First-principles data

Calculations on a (1 0 0)-oriented surface of cubic ZrTi2N4 (No. 227) with DFT-r2SCAN yield a surface energy of 0.80 J/m^2.

Calculations on a (0 1 -1)-oriented surface of triclinic Zn(OH)2·H2O (No. 1) with DFT-r2SCAN yield a surface energy of 0.28 J/m^2.

With r2SCAN+rVV10, we obtain for a (1 0 0)-oriented surface of triclinic SiPF7 (No. 1) a surface energy of 0.11 J/m^2.

With DFT (LDA), we obtain for a (2 1 1)-oriented surface of pyrite iron diselenide (no spin) a surface energy of 1.31 J/m^2.

Calculations on the (20-3) surface of NaGe2Br5 (C2) with r2SCAN+rVV10 yield a surface energy of 0.16 J/m^2.

Calculations on a (0 0 1)-oriented surface of orthorhombic BaTaVO6 (No. 26) with r2SCAN+rVV10 (remark: may be polar) yield a surface energy of 0.96 J/m^2.

With DFT-r2SCAN, we obtain for the (01-1) surface of Ac2Ge2O7 (P-1) a surface energy of 0.91 J/m^2.

Calculations on the (111) surface of Be2Si9S20 (P-42m) with DFT-r2SCAN yield a surface energy of 0.18 J/m^2.

With DFT-r2SCAN, we obtain for a (2 1 3)-oriented surface of tetragonal Cs2MgHfO4 (No. 82) (remark: perhaps lowered by a distortion) a surface energy of 0.61 J/m^2.

Calculations on a (3 1 1)-oriented surface of cubic LiMg6ScO8 (No. 225) with r2SCAN+rVV10 (remark: may be polar) yield a surface energy of 2.29 J/m^2.

Calculations on a (1 1 0)-oriented surface of tetragonal V3B2 (No. 127) with DFT-r2SCAN yield a surface energy of 4.08 J/m^2.

Calculations on a (10-11)-oriented surface of trigonal ordered Mg0.8Cd0.2Se0.1S0.9 (No. 156) with DFT-r2SCAN yield a surface energy of 0.66 J/m^2.